## α-cristobalite SiO2(101) with a single-silanol density of 4.9 nm⁻², band of the symmetric C-H stretch of CH3 bonded to Si (3 modes per cell) at the reacting site after the step O-H* + SiMe3(NMe2) → O-SiMe3* + HNMe2, 1.6 nm² supercell
rev-vdW-DF2 results
remark: the product may have lower forms
mean bond length ⟨r⟩ of the stretching bonds: 1.103 angstrom